{"compound": "Ca3B2N4", "space_group": "Cmce", "method": "DFT-r2SCAN", "mean Bader basin volume V_Bader of Ca [Å^3]": 12.5, "mean Bader basin volume V_Bader of B [Å^3]": 3.5, "mean Bader basin volume V_Bader of N [Å^3]": 21.0}
{"compound": "CuAg5", "space_group": "Cm", "method": "DFT-r2SCAN", "ħω_p (intraband, unscreened) [eV]": 8.56, "lowest principal unscreened plasma frequency [eV]": 8.45, "plasmonic quality factor −ε1/ε2 at 633 nm": 4.3, "αs (opaque sample) [%]": 13, "visible light transmittance of a 10 nm film [%]": 51, "hyperbolic spectral bandwidth Δ(ħω) [eV]": 0.00}